Ti2Rh2Co3Ni (space group Fmmm), +2.4% uniaxial strain along [001], other dimensions held; PET-MAD-S 1.6 (machine-learned potential); lowest optical-branch frequency at the BZ center (negative for an imaginary mode): 75.82 cm⁻¹
Mg₂Zn₃S₂Te₃ (space group R3m); r2SCAN+rVV10; atomic volume: 26.1 Å³ per atom
TaRh₂B₄ (space group Immm), uniaxial strain ε = +1.5% along [001]; SOGGA11; atomic volume: 9.7 Å³ per atom
CdZn₃Se₄ (space group Pm); GGA-PBEsol (remark: doubtful); low-frequency dielectric constant: 10.4